Compound & Symmetry & System & Functional & Remark & Result \\
\hline
AgCo3Cu3(11-20) & R3m & 6.4 Å thick film & r²SCAN & - & work function 4.34 eV \\
GaIn3P2Sb2 & R3m & - & DFT-LDA & - & near-Fermi-level density of states (DOS, window half-width ≈ 0.4 eV) 0.050 states/eV per atom \\
MoV9 & C2/m & - & r2SCAN+SOC & - & near-Fermi-level density of states (DOS, window half-width ≈ 0.4 eV) 1.432 states/eV per atom \\
Cd7MgTe8 & Cm & - & r²SCAN & - & length of lattice vector a 8.020 Å; lattice parameter b 4.631 Å; c-axis lattice parameter 30.33 Å \\
Cd5HgSSe5 & R3 & neutral point defect H_{i}, pure-element reservoirs, 24-atom supercell & SCAN+rVV10 & doubtful: it includes the strain energy of another functional's geometry & ΔEf 1.43 eV \\
manganese(II) fluorosulfate & P-3 & neutral point defect Va_{S}, simulation box of 33 atoms & PBEsol+SOC & doubtful & theoretical largest energy gap near the Fermi level 0.600 eV; theoretical occupied-unoccupied gap 0.340 eV \\
BrClI4Rb2W & I4mm & - & PET-MAD-S 1.6 (machine-learned potential) & doubtful: the cell and its end members may not have kept one structure & Rb2WClBr5–Rb2WClI5 mixing energy (I4mm endmembers as reference) -7.652 meV/atom \\
rock-salt indium monoselenide(001) & Fm-3m & 14.5 Å thick film & PET-OMat-S (machine-learned potential) & - & surface formation energy 0.16 J/m^2 \\
Al2HfPd3 & P-3m1 & - & r²SCAN & - & near-Fermi-level density of states (DOS, window half-width ≈ 0.4 eV) 0.432 states/eV per atom \\
Ca2Ga3InRh4 & P-4m2 & neutral point defect Rh_{Ga} (5-fold site), pure-element reservoirs, 30-atom supercell & GGA-PBEsol & doubtful & ΔEf 2.44 eV \\
AlN2Ti & P3m1 & - & GGA-PBEsol & - & near-Fermi-level density of states (DOS, window half-width ≈ 0.4 eV) 0.474 states/eV per atom \\
Ca2Ge2Pt & C2/m & - & r2SCAN+SOC & - & near-Fermi-level density of states (DOS, window half-width ≈ 0.4 eV) 0.390 states/eV per atom \\